the transition state of the gas-phase protolysis Mo(CH2CHCH2)Cp(CO)2 + N2H4 → Mo(CH2CHCH2)(NH2NH)(CO)2 + CpH (singlet reaction channel) was studied in ωB97X-D3(BJ), where its imaginary frequency ν‡ (absolute value) equals 1310 cm⁻¹ and its sum of Hirshfeld charges on the atoms of the first reactant equals -0.18 e.